Computed values

pristine Ru(0001) slab, loss peak (mostly the rock of CH3 bonded to N) in the infrared difference spectrum (after less before, reacting groups only, field normal to the surface, 20 cm-1 line width) of the step NMe2* → NMe* + CH3* (earlier: NMe2 is adsorbed alone), supercell cross-section 1.0 nm² | r2SCAN+rVV10 (remark: such values missed their lab check in r2SCAN+rVV10; the product may have lower forms) | ω_harm: 1208 1/cm
pristine Ir(111) slab, band of the symmetric N-C stretch of CH3 bonded to N (one mode per cell) at the reacting site before the step NMe2* + H* → HNMe2 (earlier: HNMe2 dissociates at a bond to H), supercell cross-section 1.0 nm² | r2SCAN+rVV10 (remark: such values missed their lab check in r2SCAN+rVV10) | ω_harm: 918 1/cm | harmonic wavenumber with deuterium substituted for hydrogen: 799 1/cm
hydroxylated (101) face of α-cristobalite SiO₂ with 4.9 OH nm⁻² present as single silanols, band of the Si-O stretch of OH bonded to Hf and Si (one mode per cell) at the reacting site after the step Hf-O-H* + SiH3(NiPr2) → Hf-O-SiH3* + HNiPr2 (earlier: HfCl4 binds at O-H and loses Cl as HCl, then H2O replaces the grafted group's Cl with OH, releasing HCl (three times)), supercell cross-section 1.6 nm² | DFT-PBEsol (remark: such values missed their lab check in r2SCAN+rVV10; the product may have lower forms) | ω_harm: 823 1/cm
gallium(III) arsenide (GaAs), Si substituting for Ga complexed with Zn substituting for Ga, charge 0, Cs symmetry, local vibrational mode: the 2nd highest of 3 | DFT (r2SCAN) | harmonic vibrational wavenumber: 370 1/cm | harmonic vibrational frequency (64-site supercell, single k-point): 373 1/cm | ω_harm (defect ²⁸Si → ³⁰Si): 360 1/cm